Calculated properties

HSE06 ΔSCF on r2SCAN+rVV10 geometries run on α-quartz SiO2(0001) with a geminal silanol density of 9.7 nm⁻², Si atom (bonded to 2 Cl, and to O of the surface) of intact adsorbed SiCl2, 0.70 nm⁻² coverage (remark: not checked against measurements) finished: core-level Si 2p3/2 binding-energy shift (relative to Si bonded to 2 Cl in gaseous SiCl2) = -1.61 eV